Task: estimate the PBE result for K3Cl2Br (space group P-6m2, No. 187).
Answer: lowest zone-center optical phonon frequency (negative if imaginary) 50.92 cm⁻¹ and average electronic part of the relative permittivity 2.363

Task: estimate the PBE result for ScVSi2 (space group Pmma, No. 51).
Answer: density of states within about 0.2 eV of the Fermi energy 0.882 states/eV per atom

Q: What does r2SCAN give for ordered Ga0.5Sc0.5N (space group P3m1, No. 156) (in the unit cell of GaAlN2) (remark: without LO-TO splitting)?
A: The top zone-centre optical mode is 781 cm⁻¹.

Task: estimate the GFN1-xTB (tight binding) result for Al3PAs2 (space group Imm2, No. 44).
Answer: θD from the mean sound velocity 367.0 K

Task: estimate the PBEsol result for HfTaMoC3 (space group P-3m1, No. 164) (ε_[11-20] = -1.5%, uniaxial).
Answer: density of states within about 0.4 eV of the Fermi energy 0.342 states/eV per atom, strain energy per atom 4.054 meV/atom and uniaxial stress (tension positive) -7.286 GPa

Task: estimate the LDA result for MgLa2Ge2 (space group P4/mbm).
Answer: density of states within about 0.2 eV of the Fermi energy 0.385 states/eV per atom

Q: What does PBE give for ordered Mg0.5Zn0.5O (space group R3m, No. 160) (+0.5% isotropic strain within the (0001) plane)?
A: The lowest zone-center optical phonon frequency (negative if imaginary) is 119.9 cm⁻¹ and the average electronic part of the relative permittivity is 3.845.

Task: estimate the PBE+U result for Eu3Co6Ga2 (space group Im-3m, No. 229).
Answer: average volume per atom 17.0 Å^3/atom